DFT results

Crystal  Symmetry  Case  Method  Remark  Result
FeSe  P4/nmm  -  rev-vdW-DF2  doubtful  density of states within about 0.2 eV of the Fermi level 0.749 states/eV per atom; mean Fermi velocity 2.466 10⁵ m/s
C1 Ge5 Si6  Cm  -  r2SCAN  -  lattice constant a 6.526 Å; lattice constant b 11.34 Å; lattice constant c 6.523 Å
chromium oxybromide (CrOBr)  -  sheet  rev-vdW-DF2  -  magnetic moment 1.00 μB/atom
rock-salt AgCl  Fm-3m  (001) surface, 14.0 Å film  PBEsol  doubtful: it includes the strain energy of another functional's geometry  surface energy 0.25 J/m2
AlB3N2P2  Cm  (010) surface, 4.6 Å film  r2SCAN  -  surface energy 0.94 J/m2
ordered AlAs₀.₇₅Sb₀.₂₅  Cm  (010) facet, 10.3 Å film  PBEsol  -  ionization potential 5.19 eV
LaRuSi  P4/nmm  Cu substituting for Ru, 1 in 8  PBE  -  density of states within about 0.4 eV of the Fermi level 0.627 states/eV per atom
Sr3P4  Fdd2  (010) surface, 4.3 Å film  PBEsol  -  surface energy 0.61 J/m2
C1 Nb4 P7 Ta4  Imm2  -  PET-OMat-S (machine-learned potential)  -  formation energy -0.81 eV/atom
ordered Ta₀.₅Nb₀.₅P  Pc  -  LDA  doubtful: it includes the strain energy of another functional's geometry  formation energy -1.08 eV/atom
ordered Sn₀.₆₂₅Ge₀.₃₇₅  P4̄3m  -  PBE  -  volume 31.5 Å³/atom
Hf2 S6 Ti1  C2/m  sheet, 2 layers  HSE06  -  ionization potential 6.70 eV